Simulation summary

A neutral Ni-on-Co antisite (site 2 of 2) in Co3NiSi8 (space group Cmmm) (24-atom cell) was studied in PBE, where its electronic density of states near the Fermi level (within about 0.4 eV) equals 0.219 states/eV per atom.
Within AM05, ordered Hf0.6Zr0.4N (space group No. 71) is found to have an electronic density of states near the Fermi level (within about 0.4 eV) of 0.298 states/eV per atom.